Relaxed structures from a DFT study of these cases:
- a C vacancy with 2 N in place of 2 Si beside it near the interface of SiO2 on the polar faces of 4H-SiC
- a C vacancy near the interface of SiO2 on the polar faces of 4H-SiC

They can include metastable forms and reference structures, such as a clean host or a free molecule. Learned potentials proposed many of the starting structures, and made any amorphous part.

A periodic cell (C90H8N2O63Si118, charge +2), relaxed in r2SCAN:
281
Lattice="11.0972 0 0 -0.4268 11.089 0 -0.8096 0.6209 25.9901" pbc="T T T"
C 4.043 4.642 0.516
C 3.152 7.638 0.642
C 4.92 1.638 0.659
C 0.954 5.311 0.745
C 6.138 6.874 0.721
C 8.256 9.041 0.72
C 10.831 0.126 0.779
C 7.941 1.052 0.758
C 1.866 2.392 0.776
C 9.991 3.06 0.803
C 7.013 3.901 0.8
C 9.166 6.079 0.833
C 0.165 8.302 0.825
C 5.287 9.825 0.804
C 2.3 10.573 0.774
Si 3.61 2.905 1.235
Si 2.738 5.864 1.175
Si 5.717 5.141 1.304
Si 4.858 8.095 1.347
Si 7.015 10.333 1.284
Si 1.439 0.672 1.389
Si 6.576 2.185 1.363
Si 0.584 3.588 1.393
Si 8.718 4.328 1.403
Si -0.243 6.597 1.448
Si 7.833 7.334 1.364
Si 1.879 8.831 1.354
Si 9.963 9.514 1.389
Si 4.016 11.053 1.373
Si 9.614 1.376 1.511
C 2.735 5.858 3.145
C 3.6 2.909 3.178
C 5.709 5.125 3.217
C 4.859 8.086 3.247
C 7.012 10.325 3.218
C 1.447 0.679 3.281
C 6.573 2.163 3.261
C 0.595 3.618 3.282
C 8.714 4.367 3.286
C -0.24 6.583 3.31
C 7.854 7.333 3.259
C 1.888 8.819 3.254
C 9.978 9.535 3.283
C 4.015 11.048 3.264
C 9.579 1.399 3.358
Si 2.319 4.14 3.821
Si 4.433 6.353 3.842
Si 6.149 0.442 3.877
Si 3.163 1.19 3.863
Si 0.189 1.903 3.937
Si 8.275 2.644 3.909
Si 5.289 3.401 3.85
Si 10.423 4.855 3.903
Si 7.419 5.607 3.868
Si 1.479 7.086 3.862
Si 9.563 7.816 3.9
Si 6.572 8.587 3.857
Si 3.587 9.322 3.884
Si 0.598 10.037 3.893
Si 8.701 10.762 3.918
C 2.317 4.145 5.738
C 6.144 0.435 5.789
C 3.159 1.188 5.779
C 0.178 1.901 5.83
C 8.267 2.643 5.81
C 5.29 3.398 5.765
C 10.418 4.86 5.795
C 7.427 5.61 5.775
C 4.445 6.358 5.77
C 1.477 7.091 5.771
C 9.566 7.819 5.792
C 6.571 8.587 5.776
C 3.589 9.326 5.801
C 0.599 10.037 5.801
C 8.694 10.766 5.818
Si 1.465 0.668 6.421
Si 9.55 1.404 6.411
Si 6.547 2.155 6.397
Si 3.582 2.915 6.372
Si 0.618 3.641 6.382
Si 8.704 4.373 6.395
Si 5.725 5.118 6.385
Si 2.744 5.859 6.385
Si -0.234 6.591 6.381
Si 7.848 7.344 6.379
Si 4.868 8.089 6.401
Si 1.889 8.814 6.412
Si 9.987 9.54 6.414
Si 6.983 10.3 6.434
Si 4.013 11.057 6.412
C 1.47 0.66 8.338
C 9.54 1.401 8.305
C 6.516 2.144 8.317
C 3.56 2.932 8.263
C 0.621 3.641 8.267
C 8.712 4.365 8.302
C 5.737 5.111 8.303
C 2.743 5.861 8.291
C -0.227 6.593 8.27
C 7.847 7.354 8.267
C 4.871 8.095 8.32
C 1.896 8.815 8.326
C 9.983 9.544 8.311
C 4.01 11.082 8.346
C 6.967 10.318 8.377
Si 9.148 6.134 8.843
Si 1.877 2.41 8.907
Si 10.034 3.114 8.863
Si 6.995 3.823 8.896
Si 4.018 4.635 8.904
Si 1.042 5.354 8.916
Si 6.157 6.847 8.909
Si 3.173 7.569 8.936
Si 0.179 8.313 8.917
Si 8.263 9.073 8.927
Si -0.685 11.268 8.922
Si 7.819 0.979 8.964
Si 4.786 1.741 9.004
Si 5.237 9.835 8.984
Si 2.359 10.525 8.97
C 10.084 3.089 10.729
C 9.15 6.138 10.699
C 1.917 2.383 10.807
C 7.029 3.632 10.832
C 4.061 4.592 10.804
C 1.058 5.334 10.833
C 6.177 6.801 10.805
C 3.192 7.534 10.847
C 0.175 8.306 10.814
C 8.215 9.114 10.825
C -0.651 11.261 10.816
C 7.765 1.133 10.947
C 2.524 10.47 10.933
C 5.095 9.875 10.964
Si 8.802 4.359 11.132
Si 3.666 2.829 11.323
Si 1.524 0.661 11.428
Si 5.783 5.035 11.412
Si -0.25 6.556 11.421
Si 7.867 7.321 11.422
Si 9.983 9.55 11.423
Si 9.643 1.449 11.508
Si 0.641 3.612 11.469
Si 2.774 5.806 11.469
Si 4.881 8.004 11.518
Si 1.896 8.738 11.466
Si 6.922 10.362 11.506
N 7.021 2.292 11.562
N 3.909 10.557 11.625
C 8.78 4.341 12.849
C 6.703 2.18 13.046
C 4.018 10.876 13.116
C 1.481 0.642 13.256
C 3.653 2.835 13.341
C 5.846 5.067 13.257
C -0.271 6.519 13.321
C 7.913 7.261 13.31
C 1.879 8.746 13.323
C 10.016 9.545 13.282
C 0.595 3.6 13.408
C 2.809 5.82 13.367
C 4.939 8.011 13.437
C 7.037 10.26 13.357
C 9.618 1.442 13.463
Si 6.177 0.422 13.77
Si 3.192 1.078 13.843
Si 5.39 3.377 13.831
Si 7.66 5.432 13.822
Si 8.426 2.887 13.896
Si 10.234 4.79 13.888
Si 4.574 6.248 13.943
Si 1.432 7.022 13.937
Si 9.61 7.803 13.875
Si 0.62 10.01 13.9
Si 0.281 1.858 14.025
Si 2.292 4.142 14.015
Si 6.679 8.504 14.009
Si 3.554 9.128 14.049
Si 8.747 10.767 13.962
C 8.738 4.4 15.176
O 5.965 0.646 15.365
H 1.269 7.082 15.383
O 3.065 0.871 15.473
O 5.591 3.519 15.466
O 4.848 6.068 15.547
O 9.568 7.94 15.496
O 0.677 10.181 15.534
O 2.049 4.389 15.628
O 7.028 8.554 15.625
O 8.748 10.522 15.581
O 0.561 1.651 15.661
O 3.341 8.898 15.658
Si 1.636 0.49 16.203
Si 8.53 9.01 16.165
H 8.701 4.412 16.261
Si 5.251 4.775 16.463
Si 6.187 0.777 16.993
O 2.526 6.648 17.049
Si 2.466 5.032 17.079
Si 3.093 8.168 17.125
O 7.468 1.738 17.216
H 10.477 1.768 17.151
O 3.938 4.41 17.327
O 6.34 5.153 17.578
O 6.005 10.375 17.602
O 4.889 1.481 17.668
O 8.857 8.977 17.712
O 4.553 8.13 17.782
O 1.352 11.446 17.794
O 10.01 1.458 17.935
O 2.057 8.998 18.044
Si 8.597 2.103 18.339
O 1.555 4.519 18.302
O 8.736 3.729 18.457
Si 5.625 9.073 18.524
O 8.987 6.452 18.631
Si 8.451 7.962 18.91
O 6.838 8.078 18.907
Si 1.517 10.255 18.929
Si 4.578 2.192 19.108
Si 5.925 4.994 19.19
O 3.018 2.567 19.278
O 5.52 3.45 19.392
Si 8.737 5.043 19.422
H 4.867 5.916 19.588
O 0.091 10.015 19.633
O 8.124 1.411 19.724
Si 1.904 3.663 19.659
O 4.999 9.598 19.896
O 7.261 5.222 20.068
O 2.579 10.565 20.125
O 5 1.13 20.232
O 0.544 2.953 20.174
O 9.091 8.534 20.261
O 9.83 4.832 20.58
Si 4.126 10.729 20.626
Si -0.989 9.673 20.799
O 2.43 4.635 20.871
Si 8.649 1.138 21.234
Si -0.511 3.565 21.262
O 9.233 10.955 21.256
O 9.511 2.446 21.676
O 1.047 6.682 21.762
O -0.214 9.024 22.065
O 7.344 0.918 22.188
Si 1.64 5.225 22.172
O 4.552 10.629 22.183
O 0.397 4.189 22.472
Si 0.197 7.634 22.761
Si 5.619 11.508 23.052
O 9.962 6.804 23.216
O 2.517 5.472 23.513
O 5.184 1.542 23.805
O 8.809 4.479 24.122
O 1.143 7.917 24.053
O 9.729 2.044 24.324
O 4.149 3.706 24.254
O 5.062 6.007 24.328
O 3.927 8.207 24.288
O 6.668 8.252 24.305
O 2.369 10.135 24.35
O 6.154 10.663 24.311
O -0.018 11.263 24.349
O 2.603 1.609 24.389
O 8.701 10.38 24.354
Si 9.577 5.893 24.486
Si 3.672 5.175 24.612
Si 4.075 2.202 24.751
Si 5.305 7.527 24.836
Si 2.428 8.578 24.775
Si 7.304 9.68 24.849
Si 1.482 11.34 24.915
Si 9.612 11.642 24.897
Si 8.769 3.136 25.058
O 7.413 2.157 25.35
O -0.108 5.669 25.307
O 8.545 6.786 25.377
H 0.972 3.023 25.67
H 6.232 4.507 25.695
H -0.665 8.877 25.719
H 4.447 10.456 25.7

A periodic cell (C90H8N2O63Si118, charge +3, net moment 1 μB), relaxed in r2SCAN:
281
Lattice="11.0972 0 0 -0.4268 11.089 0 -0.8096 0.6209 25.9901" pbc="T T T"
C 4.056 4.636 0.511
C 4.929 1.634 0.648
C 3.165 7.63 0.631
C 7.954 1.044 0.742
C 0.965 5.305 0.734
C 6.152 6.867 0.708
C 8.27 9.031 0.707
C 10.843 0.117 0.766
C 1.878 2.385 0.766
C 10.004 3.053 0.793
C 7.026 3.894 0.787
C 9.178 6.073 0.823
C 0.176 8.294 0.815
C 5.299 9.818 0.79
C 2.31 10.565 0.762
Si 3.622 2.9 1.219
Si 2.75 5.858 1.161
Si 6.589 2.178 1.34
Si 5.731 5.136 1.288
Si 7.846 7.327 1.35
Si 4.871 8.086 1.329
Si 1.89 8.823 1.337
Si 7.029 10.324 1.262
Si 1.45 0.663 1.371
Si 0.596 3.582 1.379
Si 8.732 4.322 1.386
Si -0.231 6.59 1.438
Si 9.975 9.505 1.373
Si 4.027 11.045 1.352
Si 9.628 1.367 1.493
C 2.747 5.85 3.139
C 6.589 2.156 3.245
C 3.612 2.902 3.168
C 5.724 5.119 3.206
C 7.868 7.325 3.25
C 4.873 8.075 3.232
C 1.897 8.809 3.243
C 7.028 10.314 3.201
C 4.027 11.038 3.249
C 1.458 0.67 3.268
C 9.595 1.39 3.344
C 0.609 3.611 3.276
C 8.729 4.363 3.275
C -0.226 6.576 3.304
C 9.991 9.527 3.273
Si 6.167 0.43 3.843
Si 3.172 1.181 3.835
Si 5.304 3.397 3.822
Si 2.331 4.133 3.804
Si 4.445 6.346 3.827
Si 6.585 8.578 3.839
Si 0.203 1.896 3.922
Si 8.296 2.639 3.88
Si 10.438 4.849 3.893
Si 7.433 5.601 3.855
Si 1.491 7.077 3.852
Si 9.575 7.809 3.889
Si 3.598 9.306 3.855
Si 0.61 10.028 3.879
Si 8.716 10.754 3.902
C 5.307 3.392 5.748
C 2.329 4.138 5.739
C 6.161 0.424 5.762
C 3.171 1.177 5.763
C 0.193 1.895 5.822
C 8.298 2.641 5.786
C 10.434 4.853 5.791
C 7.438 5.603 5.768
C 4.456 6.348 5.761
C 1.489 7.08 5.768
C 9.578 7.812 5.786
C 6.582 8.578 5.764
C 3.597 9.301 5.777
C 0.612 10.031 5.794
C 8.708 10.76 5.806
Si 6.587 2.151 6.319
Si 3.596 2.908 6.322
Si 4.024 11.024 6.331
Si 1.472 0.661 6.411
Si 9.569 1.395 6.4
Si 0.629 3.632 6.38
Si 8.721 4.372 6.385
Si 5.736 5.117 6.374
Si 2.758 5.854 6.384
Si -0.223 6.584 6.376
Si 7.861 7.339 6.37
Si 4.883 8.076 6.388
Si 1.895 8.803 6.402
Si 9.998 9.533 6.406
Si 7.001 10.288 6.416
C 1.482 0.659 8.338
C 9.557 1.399 8.297
C 6.574 2.141 8.264
C 3.592 2.906 8.285
C 0.644 3.631 8.275
C 8.722 4.36 8.294
C 5.741 5.104 8.3
C 2.758 5.843 8.299
C -0.217 6.587 8.267
C 7.854 7.349 8.26
C 4.878 8.084 8.311
C 1.905 8.807 8.319
C 9.994 9.542 8.305
C 4.02 11.031 8.299
C 6.98 10.311 8.359
Si 4.868 1.666 8.597
Si 9.155 6.133 8.842
Si 1.893 2.397 8.917
Si 10.044 3.112 8.865
Si 7.003 3.835 8.888
Si 4.035 4.624 8.915
Si 1.048 5.353 8.92
Si 6.166 6.846 8.907
Si 3.181 7.563 8.935
Si 0.184 8.31 8.916
Si 8.274 9.067 8.922
Si -0.678 11.265 8.922
Si 7.848 0.959 8.96
Si 5.265 9.81 8.976
Si 2.351 10.519 8.963
C 10.078 3.098 10.734
C 9.146 6.145 10.696
C 1.93 2.385 10.827
C 7.015 3.659 10.808
C 4.061 4.584 10.827
C 1.052 5.342 10.841
C 6.167 6.813 10.803
C 3.187 7.543 10.85
C 0.173 8.315 10.812
C 8.213 9.122 10.819
C -0.656 11.275 10.816
C 7.766 1.134 10.934
C 5.099 9.884 10.948
C 2.508 10.492 10.918
Si 8.78 4.367 11.133
Si 1.513 0.648 11.441
Si 5.798 5.052 11.423
Si -0.264 6.572 11.429
Si 7.862 7.332 11.422
Si 9.978 9.56 11.425
Si 9.618 1.456 11.512
N 6.929 2.29 11.53
Si 0.597 3.641 11.497
Si 2.744 5.85 11.498
Si 4.877 8.032 11.518
Si 1.89 8.762 11.465
Si 6.915 10.376 11.499
Si 3.414 3.076 11.611
N 3.917 10.677 11.585
C 8.761 4.359 12.849
C 6.674 2.202 13.064
C 4.006 10.919 13.125
C 1.468 0.662 13.265
C 5.829 5.088 13.263
C -0.285 6.537 13.327
C 7.898 7.28 13.308
C 1.866 8.774 13.32
C 10.003 9.563 13.281
C 3.601 2.891 13.447
C 0.571 3.623 13.428
C 2.786 5.847 13.393
C 4.925 8.035 13.434
C 7.02 10.283 13.351
C 9.604 1.459 13.466
Si 6.162 0.449 13.782
Si 7.647 5.451 13.826
Si 3.169 1.082 13.878
Si 8.397 2.898 13.89
Si 5.393 3.408 13.87
Si 10.205 4.808 13.898
Si 9.593 7.822 13.879
Si 0.603 10.028 13.91
Si 0.257 1.871 14.037
Si 4.564 6.28 13.955
Si 1.411 7.062 13.951
Si 6.666 8.527 14.008
Si 3.546 9.163 14.043
Si 8.73 10.784 13.964
Si 2.226 4.204 14.094
C 8.711 4.413 15.176
O 5.955 0.669 15.375
H 1.25 7.13 15.396
O 3.05 0.873 15.498
O 5.59 3.552 15.495
O 9.551 7.958 15.498
O 0.654 10.2 15.541
O 4.841 6.098 15.553
O 7.013 8.572 15.621
O 3.333 8.931 15.65
O 8.732 10.537 15.581
O 0.554 1.675 15.665
O 1.96 4.452 15.683
Si 1.611 0.505 16.225
Si 8.513 9.027 16.172
H 8.673 4.428 16.262
Si 5.234 4.814 16.488
Si 6.188 0.796 17.007
Si 2.438 5.086 17.126
O 2.513 6.696 17.059
Si 3.091 8.213 17.128
O 7.463 1.764 17.218
H 10.49 1.845 17.189
O 3.906 4.441 17.32
O 6.316 5.198 17.601
O 6.022 10.392 17.602
O 4.886 1.486 17.686
O 8.842 8.992 17.717
O 4.554 8.161 17.771
O 1.323 11.478 17.812
O 10.004 1.486 17.939
O 2.061 9.047 18.042
Si 8.589 2.127 18.347
O 1.546 4.575 18.356
O 8.723 3.752 18.463
Si 5.624 9.098 18.527
O 8.976 6.47 18.64
Si 8.439 7.979 18.921
O 6.826 8.095 18.92
Si 1.506 10.285 18.945
Si 4.571 2.21 19.121
Si 5.916 5.019 19.216
O 3.009 2.59 19.268
O 5.512 3.472 19.386
Si 8.73 5.064 19.433
H 4.854 5.934 19.625
O 0.08 10.027 19.637
O 8.117 1.423 19.726
Si 1.903 3.679 19.686
O 4.983 9.632 19.887
O 7.257 5.239 20.087
O 2.564 10.594 20.141
O 0.543 2.966 20.192
O 4.983 1.161 20.259
O 9.079 8.554 20.269
O 9.83 4.851 20.585
Si 4.114 10.752 20.635
Si -0.996 9.688 20.806
O 2.444 4.629 20.906
Si 8.647 1.153 21.235
Si -0.518 3.583 21.271
O 9.236 10.975 21.265
O 9.498 2.466 21.679
O 1.055 6.691 21.762
O -0.216 9.035 22.066
O 7.345 0.923 22.19
Si 1.638 5.235 22.187
O 4.552 10.631 22.188
O 0.388 4.208 22.485
Si 0.198 7.643 22.754
Si 5.625 11.507 23.05
O 9.967 6.808 23.209
O 2.51 5.488 23.531
O 5.197 1.542 23.81
O 8.818 4.477 24.115
O 1.14 7.925 24.052
O 4.142 3.703 24.241
O 9.748 2.039 24.315
O 5.074 5.996 24.322
O 3.936 8.195 24.277
O 6.68 8.244 24.29
O 2.391 10.131 24.343
O 8.711 10.373 24.34
O 6.161 10.657 24.308
O -0.007 11.248 24.337
O 2.607 1.605 24.38
Si 9.587 5.891 24.474
Si 3.679 5.174 24.605
Si 4.077 2.2 24.737
Si 5.318 7.519 24.819
Si 2.438 8.572 24.76
Si 7.315 9.672 24.832
Si 1.493 11.331 24.899
Si 9.624 11.634 24.879
Si 8.784 3.131 25.042
O 7.43 2.149 25.338
O -0.1 5.661 25.299
O 8.558 6.785 25.37
H 0.984 3.018 25.66
H 6.247 4.505 25.681
H -0.654 8.865 25.709
H 4.458 10.447 25.686

A periodic cell (C90H8N2O63Si118, charge +3, net moment 1 μB), relaxed in r2SCAN:
281
Lattice="11.0972 0 0 -0.4268 11.089 0 -0.8096 0.6209 25.9901" pbc="T T T"
C 4.036 4.642 0.513
C 3.155 7.64 0.634
C 7.943 1.052 0.745
C 4.918 1.638 0.656
C 0.937 5.295 0.718
C 6.148 6.87 0.716
C 8.263 9.042 0.713
C 10.834 0.125 0.772
C 1.866 2.394 0.771
C 9.988 3.052 0.791
C 7.006 3.896 0.792
C 9.18 6.058 0.797
C 0.173 8.304 0.816
C 5.288 9.825 0.796
C 2.302 10.577 0.767
Si 3.608 2.907 1.24
Si 2.744 5.881 1.185
Si 5.712 5.143 1.309
Si 7.01 10.337 1.285
Si 1.439 0.673 1.39
Si 6.567 2.183 1.365
Si 0.571 3.575 1.4
Si 8.711 4.313 1.403
Si 7.828 7.356 1.374
Si 4.86 8.101 1.35
Si 1.888 8.843 1.357
Si 9.962 9.523 1.393
Si 4.015 11.057 1.374
Si 9.611 1.371 1.512
Si -0.237 6.627 1.466
C 2.731 5.859 3.14
C 3.6 2.909 3.176
C 5.708 5.124 3.214
C 4.86 8.085 3.242
C 7.014 10.324 3.214
C 1.448 0.68 3.277
C 6.575 2.161 3.257
C 0.594 3.619 3.278
C 8.713 4.367 3.278
C -0.241 6.583 3.305
C 7.861 7.331 3.254
C 1.889 8.822 3.251
C 9.981 9.536 3.28
C 4.017 11.047 3.261
C 9.579 1.399 3.354
Si 2.319 4.139 3.825
Si 4.434 6.355 3.848
Si 6.149 0.443 3.883
Si 3.163 1.19 3.868
Si 0.189 1.902 3.942
Si 8.274 2.643 3.913
Si 5.288 3.4 3.856
Si 10.42 4.853 3.907
Si 7.417 5.605 3.874
Si 1.484 7.093 3.87
Si 9.562 7.824 3.911
Si 6.57 8.591 3.863
Si 3.589 9.325 3.89
Si 0.601 10.041 3.899
Si 8.701 10.764 3.925
C 2.317 4.145 5.735
C 6.145 0.435 5.789
C 3.16 1.188 5.778
C 0.179 1.902 5.828
C 8.268 2.644 5.807
C 5.291 3.398 5.763
C 10.418 4.861 5.791
C 7.427 5.611 5.771
C 4.444 6.358 5.766
C 1.476 7.092 5.768
C 9.566 7.82 5.792
C 6.571 8.587 5.773
C 3.59 9.326 5.798
C 0.6 10.039 5.8
C 8.694 10.767 5.817
Si 1.466 0.669 6.428
Si 9.551 1.406 6.418
Si 6.549 2.155 6.404
Si 3.584 2.914 6.377
Si 0.619 3.641 6.387
Si 8.705 4.373 6.401
Si 5.725 5.118 6.39
Si 2.744 5.858 6.39
Si -0.233 6.59 6.388
Si 7.848 7.344 6.385
Si 4.867 8.088 6.405
Si 1.889 8.815 6.417
Si 9.988 9.543 6.421
Si 6.984 10.301 6.441
Si 4.013 11.058 6.417
C 1.472 0.661 8.339
C 9.542 1.403 8.304
C 6.52 2.144 8.315
C 3.564 2.93 8.263
C 0.623 3.641 8.266
C 8.712 4.366 8.299
C 5.737 5.112 8.301
C 2.744 5.86 8.289
C -0.226 6.593 8.268
C 7.847 7.356 8.265
C 4.87 8.094 8.317
C 1.896 8.814 8.324
C 9.984 9.546 8.31
C 4.011 11.081 8.344
C 6.968 10.319 8.377
Si 9.148 6.135 8.846
Si 1.88 2.411 8.912
Si 10.035 3.116 8.868
Si 6.995 3.825 8.899
Si 4.019 4.634 8.908
Si 1.043 5.354 8.92
Si 6.157 6.848 8.911
Si 3.172 7.568 8.938
Si 0.179 8.314 8.92
Si 8.263 9.074 8.931
Si -0.684 11.27 8.927
Si 7.822 0.981 8.97
Si 4.792 1.739 9.007
Si 5.236 9.832 8.982
Si 2.36 10.524 8.968
C 10.085 3.096 10.731
C 9.151 6.142 10.698
C 1.92 2.384 10.807
C 7.028 3.647 10.825
C 4.061 4.593 10.804
C 1.059 5.334 10.833
C 6.176 6.807 10.804
C 3.188 7.533 10.847
C 0.175 8.309 10.813
C 8.216 9.116 10.825
C -0.65 11.265 10.817
C 7.779 1.127 10.943
C 2.524 10.479 10.931
C 5.099 9.872 10.958
Si 8.798 4.361 11.136
Si 3.66 2.838 11.34
Si 1.522 0.664 11.434
Si 5.784 5.038 11.415
Si -0.25 6.556 11.426
Si 7.868 7.324 11.426
Si 9.984 9.554 11.427
Si 9.639 1.454 11.51
Si 0.639 3.613 11.473
Si 2.774 5.805 11.472
Si 4.877 8.002 11.519
Si 1.894 8.735 11.469
Si 6.925 10.368 11.508
N 7.004 2.296 11.554
N 3.907 10.572 11.617
C 8.782 4.347 12.851
C 6.701 2.188 13.057
C 4.016 10.888 13.109
C 1.479 0.644 13.258
C 3.654 2.837 13.343
C 5.845 5.07 13.257
C -0.271 6.521 13.322
C 7.911 7.265 13.311
C 1.876 8.749 13.321
C 10.015 9.549 13.283
C 0.597 3.602 13.41
C 2.809 5.821 13.368
C 4.936 8.015 13.436
C 7.037 10.265 13.356
C 9.62 1.447 13.464
Si 6.18 0.429 13.77
Si 3.187 1.081 13.845
Si 5.392 3.38 13.836
Si 7.661 5.434 13.824
Si 8.423 2.889 13.893
Si 10.235 4.789 13.89
Si 4.575 6.25 13.945
Si 1.431 7.022 13.939
Si 9.609 7.806 13.878
Si 0.618 10.013 13.903
Si 0.278 1.861 14.027
Si 2.292 4.143 14.02
Si 6.679 8.508 14.01
Si 3.55 9.124 14.049
Si 8.748 10.773 13.963
C 8.736 4.4 15.176
O 5.956 0.65 15.362
H 1.271 7.087 15.384
O 3.066 0.872 15.473
O 5.587 3.523 15.47
O 4.849 6.073 15.548
O 9.566 7.945 15.498
O 0.677 10.183 15.535
O 2.05 4.39 15.631
O 7.026 8.56 15.625
O 8.747 10.527 15.581
O 0.561 1.655 15.662
O 3.342 8.907 15.656
Si 1.635 0.494 16.204
Si 8.529 9.016 16.166
H 8.698 4.412 16.261
Si 5.25 4.781 16.467
Si 6.185 0.781 16.992
O 2.524 6.653 17.046
Si 2.465 5.038 17.081
Si 3.091 8.173 17.124
O 7.465 1.744 17.211
H 10.476 1.766 17.156
O 3.937 4.418 17.332
O 6.339 5.159 17.581
O 6.006 10.378 17.598
O 4.888 1.481 17.672
O 8.855 8.985 17.714
O 4.551 8.134 17.78
O 1.35 11.454 17.794
O 10.006 1.459 17.94
O 2.055 9.003 18.041
Si 8.592 2.109 18.334
O 1.554 4.527 18.306
O 8.735 3.733 18.456
Si 5.625 9.077 18.519
O 8.986 6.458 18.631
Si 8.447 7.967 18.908
O 6.835 8.082 18.908
Si 1.515 10.26 18.924
Si 4.578 2.197 19.11
Si 5.923 4.999 19.192
O 3.016 2.569 19.28
O 5.519 3.455 19.395
Si 8.732 5.05 19.417
H 4.865 5.921 19.593
O 0.087 10.02 19.628
O 8.115 1.419 19.722
Si 1.903 3.664 19.656
O 4.999 9.605 19.893
O 7.26 5.226 20.07
O 2.573 10.567 20.125
O 4.995 1.137 20.24
O 0.543 2.957 20.179
O 9.087 8.538 20.262
O 9.826 4.841 20.579
Si 4.12 10.732 20.618
Si -0.995 9.683 20.787
O 2.429 4.631 20.877
Si 8.645 1.145 21.226
Si -0.519 3.571 21.254
O 9.23 10.964 21.257
O 9.504 2.454 21.679
O 1.051 6.689 21.759
O -0.218 9.038 22.061
O 7.345 0.921 22.193
Si 1.633 5.226 22.165
O 4.544 10.628 22.18
O 0.382 4.203 22.475
Si 0.2 7.649 22.741
Si 5.615 11.504 23.038
O 9.96 6.813 23.2
O 2.5 5.471 23.52
O 5.188 1.532 23.815
O 1.139 7.926 24.047
O 8.8 4.478 24.118
O 9.725 2.039 24.319
O 4.155 3.707 24.255
O 5.06 6.006 24.326
O 3.934 8.212 24.286
O 6.688 8.234 24.313
O 2.379 10.141 24.349
O 6.149 10.648 24.299
O -0.015 11.259 24.344
O 2.599 1.618 24.387
Si 9.569 5.888 24.444
O 8.705 10.373 24.351
Si 3.667 5.174 24.6
Si 4.075 2.202 24.742
Si 5.308 7.525 24.826
Si 2.431 8.582 24.759
Si 7.305 9.68 24.835
Si 1.486 11.344 24.904
Si 9.615 11.637 24.885
Si 8.764 3.126 25.047
O 7.406 2.151 25.346
O -0.129 5.728 25.313
O 8.562 6.785 25.383
H 0.97 3.027 25.665
H 6.224 4.5 25.687
H -0.658 8.876 25.711
H 4.45 10.457 25.692
